Calculated properties

TaAg6Sb in P4/mmm, no. 123
functional: HSE06
remark: doubtful: it relaxed to a cell whose proportions differ from the given one's by over 8%
lowest optical phonon at the zone centre (negative if imaginary): 49.46 cm⁻¹

Cu2VAlO4 in P-3m1, no. 164
functional: PBEsol
remark: doubtful
volume: 9.9 Å³/atom

Mg2PbF6 in P-31m, no. 162
functional: LDA
hole mass (harmonic mean over directions): 1.181 m_e
shear modulus (Hill average): 32.57 GPa
Young's modulus (Hill average): 86.61 GPa
elastic constant C11: 136.6 GPa
elastic constant C12: 70.62 GPa

Y4AgAuZn2 in Pmm2
functional: vdW-DF-C09
formation energy: -0.51 eV/atom

RuCo3NiAg3 in P1, no. 1, P1 ordering, 47% unlike pairs
functional: HSE06
calculated band gap: 0.00 eV

La2V2C3 in C2/m, no. 12
functional: PBEsol
calculated band gap: 0.00 eV

IrPtGe2Si2 in R-3m, no. 166, biaxial ε∥ = +1.2%, (0001) plane
functional: r2SCAN
volume: 16.7 Å³/atom

NbMoSe4 in Amm2, no. 38
functional: GAM
density of states within about 0.4 eV of the Fermi level: 0.419 states/eV per atom

ZrIrSi in P21/m
functional: HSE06
density of states within about 0.4 eV of the Fermi level: 0.429 states/eV per atom

RuCoNi2Si8 in R-3m, no. 166, -3% uniaxial strain parallel to [1-100]
functional: MACE-MPA-0 (machine-learned potential)
volume: 13.6 Å³/atom

ZnSbAs in P3m1, no. 156, biaxial ε∥ = -4.5%, (0001) plane
functional: HSE06
density of states within about 0.2 eV of the Fermi level: 0.276 states/eV per atom
mean Fermi velocity: 11.54 10⁵ m/s

Hf6P2As in P-62m
functional: PBEsol
density of states within about 0.2 eV of the Fermi level: 0.680 states/eV per atom